formula, symmetry, theory, result
Mg₃PdGa₃Si₂, P6̄2m, DFT-r2SCAN, reflectivity at 450 nm 60 %; reflectivity at 550 nm 57 %; reflectivity at 633 nm 64 %; reflectivity at 650 nm 64 %
Mg₃In₁₃, P4/mmm, DFT-r2SCAN, color coordinate L* 97; CIE a* 0.00; b* coordinate in CIELAB colour space 1; metric chroma C*_ab 1
RbOsBr₆, R3̄m, r2SCAN+rVV10, NN Os–Br separation 2.46 Å; NN Rb–Br separation 3.56 Å
LiSrLaO₃, Pnma, DFT-r2SCAN, E_above_hull 0.0 meV/atom; cohesive energy per atom 5.67 eV/atom; mass density 5.63 g/cm3